{"formula": "Al2Ba2O5", "sg": "P4/mmm", "case": "at 5 GPa", "xc": "HSE06", "volume [Å³/atom]": 12.8}
{"formula": "hexagonal RuZrP", "case": "+0.5% biaxial strain in the (11-20) plane", "xc": "PET-OMAD-S (machine-learned potential)", "energy difference ΔE with respect to the unstrained lattice [meV atom⁻¹]": 0.793, "mean in-plane stress σ_∥ (positive = tensile) [GPa]": 1.745}
{"formula": "ZnMg3Ba4", "sg": "P4/mmm", "xc": "PET-MAD-S 1.6 (machine-learned potential)", "enthalpy of formation [eV/atom]": -0.10}
{"formula": "Gd3Co2Zn", "sg": "P4/mmm", "xc": "HSE06", "lowest ω_opt(Γ) (< 0 if imaginary) [cm-1]": 62.23}